PET-OMat-S (machine-learned potential) gives Ta2W2Mo3 (space group C2/m) (-2.4% biaxial strain in the (001) plane, other dimensions held) an energy relative to the unstrained structure of 35.27 meV per atom and a mean in-plane stress σ$_∥$ (positive = tensile) of -15.21 GPa. PBEsol gives ordered In$_{0.8}$Al$_{0.2}$N (space group C2/m) ((001)-plane biaxial strain: +2%, cell clamped out of plane) (remark: doubtful: the gap is so narrow that the bands may be inverted) a hole effective mass (harmonic mean over directions) of 0.633 m0. PBEsol predicts that Y2Ga3N5 (space group I4/mmm) has a lowest zone-centre optic mode frequency (negative when imaginary) of -291.7 cm^-1. GW (G₀W₀@PBE) predicts that rutile SnO$_2$ (space group P4$_2$/mnm) (biaxially strained by +3% in the (001) plane) has a computed band gap E$_g$ of 2.15 eV. Experiment gives unstrained SnO2 (rutile, P42/mnm) a band gap of 3.59 eV. PET-OMat-S (machine-learned potential) predicts that Sc$_2$Li$_2$Sn (space group P4/mbm) has a C$_{44}$ of 25.65 GPa, a VRH Poisson's ratio of 0.339, a longitudinal sound velocity v$_l$ (polycrystalline) of 4.335 km s⁻¹, a S-wave velocity of the polycrystalline material of 2.138 km s⁻¹ and a θ$_D$ from elastic constants of 262.5 K. PBEsol predicts that Ag$_3$Zn$_3$CdSn (space group Pmm2) (biaxially strained by -1.6% in the (100) plane) has an average volume per atom of 17.8 Å³ per atom. PBEsol predicts that HfZr$_2$VS$_8$ (space group Amm2) has a net spin moment of 0.08 Bohr magnetons per atom. PBEsol gives IrNi$_3$SiGe$_3$ (space group Pm) a heat of formation of -0.43 eV atom⁻¹. LDA gives IrIn$_3$ (space group P4$_2$/mnm) a near-Fermi-level density of states (DOS, window half-width ≈ 0.4 eV) of 0.302 states/eV per atom. PBE predicts that InAlTe2 (space group R-3m) (-2.4% uniaxial strain along [11-20]) has a lattice parameter a of 4.158 Å, a c of 23.64 Å, a D$_{calc}$ of 5.679 g/cm^3, a nearest-neighbor distance averaged over all atoms of 2.965 Å, a shortest center-to-vertex distance in the Al coordination polyhedron of 2.831 Å and a maximum first-shell bond length around aluminum of 2.874 Å. MACE-MPA-0 (machine-learned potential) gives RuFeNiAl (space group F$\bar{4}$3m) (remark: without LO-TO splitting) a top zone-centre optical mode of 309 cm^-1. LDA predicts that Hg2Mg2SeSTe2 (space group Pmm2) has an average volume per atom of 28.7 Å³ per atom. optB86b-vdW predicts that PbSn$_2$SSe$_2$ (space group P$\bar{3}$m1) ((11$\bar{2}$0)-plane biaxial strain: -3.6%, cell clamped out of plane) has an energy relative to the unstrained structure of 30.64 meV per atom and a mean in-plane stress σ$_∥$ (positive = tensile) of -5.407 GPa. SevenNet-0 (machine-learned potential) gives Hf$_5$As$_5$O$_2$ (space group C2/m) a heat of formation of -1.40 eV atom⁻¹. PBE predicts that ordered In$_{0.5}$Ga$_{0.5}$Te (space group I222) has a maximum first-shell bond length around gallium of 3.636 Å. PBE+D3 gives Al3P2As (space group C222) an average volume per atom of 21.4 Å³ per atom. SevenNet-0 (machine-learned potential) gives La$_4$CuGaO$_8$ (space group C2/m) (remark: without LO-TO splitting) a top zone-centre optical mode of 605 cm^-1. HSE06 gives ordered AlP$_{0.5}$As$_{0.25}$Sb$_{0.25}$ (space group Cm) (in the Ga$_4$P$_2$AsSb lattice) a computed band gap E$_g$ of 1.32 eV. PBE+D3(BJ) predicts that BiInSb$_2$Se$_6$ (space group R3m) (at 2 GPa) has a lattice parameter a of 4.010 Å, a c of 54.55 Å, a D$_{calc}$ of 6.829 g/cm^3, a nearest-neighbor distance averaged over all atoms of 2.797 Å and an average Se-site bond length (first coordination sphere) of 2.864 Å. PBE gives Hf$_2$Nb (space group P$\bar{3}$m1) an average volume per atom of 21.4 Å³ per atom. r2SCAN+rVV10 gives Al$_2$SbF (space group P$\bar{6}$m2) (in the Ga$_2$SbF lattice) a near-Fermi-level density of states (DOS, window half-width ≈ 0.2 eV) of 0.496 states/eV per atom. PBEsol gives TiVSiGe (space group Pm) (biaxially strained by -0.8% in the (010) plane) a lattice parameter a of 2.778 Å, a lattice parameter b of 3.699 Å, a c of 5.601 Å, a D$_{calc}$ of 5.906 g/cm^3, a nearest-neighbor distance averaged over all atoms of 2.510 Å and a shortest center-to-vertex distance in the Ge coordination polyhedron of 2.544 Å. MACE-MPA-0 (machine-learned potential) predicts that MgZn4S5 (space group I-4m2) has an average volume per atom of 20.8 Å³ per atom. PET-OMat-S (machine-learned potential) predicts that ordered In$_{0.4}$Ga$_{0.6}$P (space group R3m) (biaxially strained by -0.75% in the (0001) plane) has an energy relative to the unstrained structure of 1.173 meV per atom and a mean in-plane stress σ$_∥$ (positive = tensile) of -1.110 GPa.